{"formula": "Ti-Ta-W compound TiTa8W2", "sg": "C2/m", "xc": "r²SCAN", "remark": "the magnetic order is undecided", "maximum local magnetic moment [μB]": 0.37, "saturation magnetization [T]": 0.00, "magnitude of the spin polarization at the Fermi level [%]": 0.00, "energy of the lowest non-ferromagnetic order relative to the ferromagnetic state [meV per magnetic atom]": -2}
{"formula": "Ca4PtO6", "sg": "R-3c", "xc": "r²SCAN", "electronic dielectric permittivity ε_el (r2SCAN meta-GGA)": 4.33}